DFT results

When VSnPtSe6 (Cm, No. 8) (spin-polarized, FM) is calculated with mBEEF, the density of states within about 0.4 eV of the Fermi level is 0.433 states/eV per atom, the spin polarisation near the Fermi level is 39.06 % and the largest spin moment on one atom is 1.804 μB.